DFT results

At the r²SCAN+U level, Cu8NiTa10F60 (I4/m) (remark: the magnetic order is undecided) shows a net magnetic moment μ of 0.03 μB/atom.
Measurements on HfN (Fm-3m) find a density of 14 g/cm³ (theoretical density). Measurements on HfN (NaCl type, Fm-3m) find a cohesive energy of 8.03 eV per atom. According to r²SCAN, HfN (R-3m) has a ρ_calc of 13.75 g/cm³, a decomposition energy (negative if stable) of 33 meV per atom, a cohesive energy (E_coh) of 7.46 eV/atom and a total DOS at the Fermi energy of 0.31 per eV per atom.
According to r²SCAN+U, YCu3GaTc3O12 (R-3) has a net magnetization μ₀M with unconstrained spin directions of 0.15 T.
At the r²SCAN level, Ni3Cu3Te (P3) shows a cell volume per atom of 14.4 Å3/atom.
According to r²SCAN+U, Cd4Zn7CoMo12O48 (P1) has a cell volume per atom of 37.4 Å3/atom.
At the BEEF-vdW against the same mixture relaxed again level, MgMn2Pd3 (Pmmm) (compare: mixture) shows a BEEF-vdW energy relative to the mixture of competing phases of 20 meV per atom.
At the r²SCAN+U level, the (100) surface plane of perovskite CaMnO3 (Pnma) shows a surface energy γ of 1.39 J m-2.
In the lab, VO(OH)2 (duttonite, C2/c) shows a density of 3.24 g/cm³ (calculated from X-ray cell). According to r²SCAN+U, VO2·H2O (C2/c) has a ρ_calc of 2.52 g/cm³ and a decomposition energy (negative if stable) of 55 meV per atom.
At the a study of an altermagnet's splitting in HSE06 (with r²SCAN's k-mesh correction) level, BaMn2BiAs (I4mm) (remark: from a coarse k-mesh) shows an average altermagnetic spin splitting (HSE06) of 0.106 eV.
At the r²SCAN level, W5AuBi (P4mm) shows a formation energy per atom of 0.04 eV/atom.
At the r²SCAN+rVV10 level, SnMo3SiN5 (P-3) shows a ρ_calc of 6.45 g/cm³, a decomposition energy (negative if stable) of 45 meV per atom, a cohesive energy (E_coh) of 5.75 eV/atom and a total DOS at the Fermi energy of 0.12 per eV per atom.
At the r²SCAN+rVV10 level, Ni3RuSb3 (Cc) shows a net magnetic moment μ of 0.00 μB/atom.